Simulation summary

dinickel orthosilicate (Ni2SiO4) [Fd-3m] / hybrid DFT (HSE06) / net magnetic moment μ 0.57 μ_B/atom
Ba5Ta4O15 [P-3m1], -1.6% uniaxial strain along [1-100] / r²SCAN50 / calculated minimum vertical band gap 7.958 eV / E(ε) − E(0) 2.670 meV/atom / uniaxial stress (+ tensile, − compressive) -3.848 GPa